hexagonal Y2PTe in P6_3/mmc
functional: HSE
DOS within ~0.4 eV of E_F: 0.338 states/eV per atom

Nb4Pd8TlInGa2 in Fmmm
functional: AM05
DOS within ~0.4 eV of E_F: 0.674 states/eV per atom

tetragonal MoRh6Sn in P4/mmm
functional: HSE
DOS within ~0.4 eV of E_F: 0.431 states/eV per atom

orthorhombic MgPtPdAg in Pmmm, neutral Ag-on-Pt antisite defect (Ag_Pt), 32-atom cell
functional: GGA-PBEsol
DOS within ~0.4 eV of E_F: 0.388 states/eV per atom